Simulation summary

At the r²SCAN level, tetragonal GdAgOS (P4/nmm) shows a minimum optical phonon frequency ω_min at the Γ point (imaginary modes negative) of 18.59 cm^-1.
At the GGA-PBEsol level, orthorhombic LaTaO₄ (Pbca) (biaxial ε_∥ = -1.2%, (001) plane) shows a CBM effective mass of 0.51 mₑ.
At the BEEF-vdW level, NiAs-type IrSn (biaxial ε_∥ = +1.5%, (112̄0) plane) shows an electronic density of states near the Fermi level (within about 0.2 eV) of 0.408 states/eV per atom, a ⟨v_F⟩ of 7.415 10⁵ m/s, a strain-induced change in total energy of 5.544 meV per atom and an average of the two in-plane principal stresses (tension taken as positive) of 2.756 GPa.
At the r²SCAN level, tetragonal ordered InP₀.₂₅As₀.₂₅Sb₀.₅ (P4̄m2) shows a volume of 31.0 A^3/atom.
According to HSE, Au4MnTe4 (I-42m) has a volume of 27.7 A^3/atom.
According to rVV10, SnHfSSe3 (Pm) has an E_f of -0.83 eV atom⁻¹.
At the r²SCAN level, hexagonal HgTe (P6₃/mmc) (under 4 GPa) (remark: doubtful: two programs disagree under PBEsol) shows a reflectance (589 nm) of 32.58 % and an extinction coefficient κ (λ = 589 nm) of 0.986.
At the r²SCAN level, hexagonal K₃Bi (P6₃/mmc) (under 4 GPa) (remark: without LO-TO splitting) shows an ω_max(Γ) of 168 cm^-1.
According to BEEF-vdW, rhombohedral Ga₄Al₃P₆As (R3m) (biaxial ε_∥ = +1%, (101̄0) plane) has a calculated direct gap E_g,dir of 1.649 eV.
At the HSEsol level, monoclinic Li₃CrH₆ (C2/m) shows a calculated band gap of 3.69 eV.
At the MACE-MPA-0+D3(BJ) (machine-learned potential) level, Sr2Sb2O7 (Cmcm) shows a volume of 14.4 A^3/atom.
At the HSE06+D3(BJ) level, hexagonal Eu₄PdCuZn₂ (P6̄m2) (remark: doubtful) shows an electronic density of states near the Fermi level (within about 0.2 eV) of 0.593 states/eV per atom.
At the DFT-LDA level, rhombohedral ScGe₃O₆H₃ (R3m) shows a CBM effective mass of 0.84 mₑ.
According to TPSS, rhombohedral Ir₂AgCu₃Al₂ (R3m) has an electronic density of states near the Fermi level (within about 0.2 eV) of 0.432 states/eV per atom.
At the r²SCAN level, tetragonal Sr₃ZnS₄ (P4/mmm) shows a hole effective mass (harmonic mean over directions) of 0.834 mₑ.
At the WC level, C16 Al₂Cu (biaxial ε_∥ = +2.4%, (100) plane) shows a calculated band gap of 0.00 eV. Measurements on unstrained Al2Cu (Al2Cu type, I4/mcm) find a band gap of 0 eV (a metal, no gap).
According to optB86b-vdW, orthorhombic Ni₆Al₅Si (Cmmm) has an electronic density of states near the Fermi level (within about 0.4 eV) of 0.382 states/eV per atom.
At the SevenNet-0+D3(BJ) (machine-learned potential) level, rhombohedral ordered Y₂Hf₀.₅Zr₁.₅O₇ (R3̄m) shows an elastic stiffness constant C44 of 89.80 GPa, a Poisson's ratio ν_H in the Hill approximation of 0.289, an aggregate compressional wave velocity V_P of 6.929 km/s, a transverse acoustic velocity v_T in polycrystalline form of 3.775 km/s and a Debye temperature from elastic constants of 529.9 K.
At the rVV10 level, trigonal W₃VS₆Se₂ (P3m1) (under 1 GPa) shows a net magnetic moment μ of 0.07 Bohr magnetons per atom.
According to GGA-PBEsol, tetragonal EuNi₄Sb₂ (I4/mcm) has a minimum optical phonon frequency ω_min at the Γ point (imaginary modes negative) of 55.43 cm^-1.
According to r²SCAN, orthorhombic ZrSi₅Ge₆ (C222) (remark: doubtful) has a hole effective mass (harmonic mean over directions) of 2.017 mₑ.
According to SevenNet-l3i5 (machine-learned potential), hexagonal LaNi₂In (P6₃/mmc) has a volume of 20.0 A^3/atom.
According to PET-OMat-S (machine-learned potential), hexagonal ordered Hf₀.₂₅Zr₀.₇₅P (P6̄m2) (ordered, space group P6̄m2, 15% unlike pairs) has a volume of 18.6 A^3/atom.
At the r²SCAN level, MgSc2Ir (P4/mmm) (+0.5% biaxial strain in the (110) plane) shows an a of 3.138 Å, a c lattice constant of 8.348 Å, a density of 6.190 g/cm³, a mean nearest-neighbour (NN) spacing of 2.860 Å, a shortest Ir–X distance (X in the first shell) of 2.767 Å and a maximum first-shell bond length around iridium of 2.785 Å.